Calculated properties

- InGa6As7 (R3m): PET-OMAD-S (machine-learned potential) shear modulus (Hill average) 34.12 GPa, Young's modulus (Hill average) 86.19 GPa, elastic constant C11 112.2 GPa, elastic constant C12 37.11 GPa, elastic constant C13 30.62 GPa, elastic constant C33 125.1 GPa
- Ni2WCu (P4/mmm): PET-OMAD-S (machine-learned potential) shear modulus (Hill average) 84.35 GPa, Young's modulus (Hill average) 223.4 GPa, elastic constant C11 339.8 GPa, elastic constant C12 148.6 GPa, elastic constant C13 175.1 GPa, elastic constant C33 245.5 GPa
- orthorhombic Ag$_2$GeTe$_2$Se (Cmc2$_1$, No. 36): GGA-PBEsol shear modulus (Hill average) 13.61 GPa, Young's modulus (Hill average) 37.42 GPa, Poisson's ratio (Hill average) 0.375, longitudinal speed of sound in a polycrystal 3.347 km/s, transverse speed of sound in a polycrystal 1.498 km/s, elastic Debye temperature 164.9 K
- trigonal RbScGeBr$_6$ (P312, No. 149): PET-OMat-S (machine-learned potential) shear modulus (Hill average) 4.56 GPa, Young's modulus (Hill average) 12.12 GPa, elastic constant C11 25.75 GPa, elastic constant C12 14.53 GPa, elastic constant C13 7.99 GPa, elastic constant C33 10.40 GPa
- CdZn2Te3 (Cmc21): PET-MAD-S 1.6 (machine-learned potential) shear modulus (Hill average) 18.69 GPa, Young's modulus (Hill average) 49.04 GPa, Poisson's ratio (Hill average) 0.312, longitudinal speed of sound in a polycrystal 3.477 km/s, transverse speed of sound in a polycrystal 1.817 km/s, elastic Debye temperature 193.5 K
- orthorhombic Al$_3$BP$_3$As (Pmm2, No. 25): GGA-PBEsol shear modulus (Hill average) 53.68 GPa, Young's modulus (Hill average) 135.0 GPa, Poisson's ratio (Hill average) 0.258, Vickers hardness (empirical estimate) 8.106 GPa, longitudinal speed of sound in a polycrystal 7.507 km/s
- cubic YScCu$_2$ (Fm-3m, No. 225): PET-OMat-S (machine-learned potential) shear modulus (Hill average) 27.61 GPa, Young's modulus (Hill average) 73.88 GPa, elastic constant C11 111.3 GPa, elastic constant C12 58.38 GPa, elastic constant C44 28.40 GPa, Poisson's ratio (Hill average) 0.338
- orthorhombic Mo$_2$VSi$_6$ (C222, No. 21): PET-OMat-S (machine-learned potential) shear modulus (Hill average) 140.2 GPa, Young's modulus (Hill average) 338.4 GPa, Poisson's ratio (Hill average) 0.207, longitudinal speed of sound in a polycrystal 8.149 km/s, transverse speed of sound in a polycrystal 4.955 km/s, elastic Debye temperature 688.1 K
- orthorhombic SrMg$_2$Zr$_2$O$_7$ (Imm2, No. 44): MACE-MPA-0 (machine-learned potential) shear modulus (Hill average) 60.64 GPa, Young's modulus (Hill average) 155.3 GPa, Poisson's ratio (Hill average) 0.281, longitudinal speed of sound in a polycrystal 6.685 km/s, transverse speed of sound in a polycrystal 3.692 km/s, elastic Debye temperature 515.7 K
- GaAl3AsP2Sb (Amm2): MACE-MPA-0 (machine-learned potential) shear modulus (Hill average) 36.93 GPa, Young's modulus (Hill average) 95.42 GPa, highest zone-centre vibration of the computed cell 385.0 cm⁻¹, energy of mixing from GaAl3As3Sb and GaAl3P3Sb in the Amm2 structure -0.978 meV/atom, Poisson's ratio (Hill average) 0.292, Vickers hardness (empirical estimate) 5.576 GPa
- tetragonal Li$_2$BaAsP (I4mm, No. 107): GGA-PBEsol shear modulus (Hill average) 39.02 GPa, Young's modulus (Hill average) 90.43 GPa, elastic constant C11 107.0 GPa, elastic constant C12 23.82 GPa, elastic constant C13 20.37 GPa, elastic constant C33 65.72 GPa
- rhombohedral Cs$_2$AuI (R-3m, No. 166): SevenNet-0 (machine-learned potential) shear modulus (Hill average) 2.05 GPa, Young's modulus (Hill average) 5.66 GPa, elastic constant C11 12.07 GPa, elastic constant C12 5.75 GPa, elastic constant C13 7.51 GPa, elastic constant C33 7.40 GPa